## monoclinic zirconia (P21/c, no. 14), substitutional Al impurity at the Zr site paired with interstitial F (Al(Zr)–F(i))
DFT (r2SCAN) results
remark: Al_Zr–F_i can rearrange into a lower defect
metastable transition level above valence band (-1/-2): 1.07 eV

## fluorite calcium fluoride, substitutional Na impurity at the Ca site paired with a Ca vacancy (Na(Ca)–V(Ca))
PBE0 results
remark: the host may rearrange around Na_Ca–v_Ca(0); the host may rearrange around Na_Ca–v_Ca(-1)
transition level above valence band (0/-1): 1.83 eV

## Ca3Ga3Al2 (Cmcm, no. 63), (0 1 0) surface plane, outermost layer 2 Ca, subsurface 2 Ga
DFT (r2SCAN) results
tensile surface stress averaged over directions: 0.7 N/m

## Y4Zr3O12 (P-1, no. 2), O vacancy (V(O)), on the 2i (0.17, 0.43, 0.57) site
DD-RSH-CAM results
remark: further charges may be stable
transition level above valence band (+2/+1): 4.75 eV
transition level below conduction band (+2/+1): 2.41 eV
transition level above valence band (+1/0): 5.07 eV
transition level below conduction band (+1/0): 2.09 eV
transition level above valence band (0/-2): 6.12 eV
transition level below conduction band (0/-2): 1.04 eV

## TiTaBi (P4/nmm, no. 129)
r2SCAN+rVV10 results
formation energy: -0.12 eV per atom

## MnTiVSe2S2 (Cm), (010) surface, ending in MnTiVSe2S2 over MnTiVSe2S2, from the bulk band edges
hybrid DFT (HSE06) results
electron affinity: 4.87 eV

## Ga4SnS7 (Pc, no. 7), substitutional N impurity at the S site (N(S)), at (0.22, 0.24, 0.93), Wyckoff 2a
r2SCAN with HSE06 band edges results
remark: further charges may be stable
unpaired electrons (charge 0): 1
unpaired electrons (charge -1): 0.00

## Mg4P6ON12 (I-43m, no. 217), (1 1 0) surface plane, outermost layer a half layer of P, subsurface 2 N, from the bulk band edges
DFT (r2SCAN) results
electron affinity: 2.39 eV

## rhombohedral lanthanum aluminate, substitutional Hf impurity at the Al site paired with a substitutional N impurity at the O site (Hf(Al)–N(O))
hybrid DFT (HSE06) results
net spin moment (charge +2): 0 μB
net spin moment (charge 0): 0 μB

## sodium disilicate (P21/c, no. 14), (1 0 -2) surface plane, outermost layer O, subsurface O and Si
DFT (r2SCAN) results
computed gap at face: 4.47 eV

## CaPd3P (Aea2, no. 41), (1 0 0) surface plane, outermost layer a half layer of Ca, subsurface Pd
DFT (r2SCAN) results
surface energy: 1.36 J/m²

## SrAgSeF (P4/nmm, no. 129), (1 0 2) surface plane, outermost layer AgF, subsurface Se, from the bulk band edges
hybrid DFT (HSE06) results
ionization potential: 4.91 eV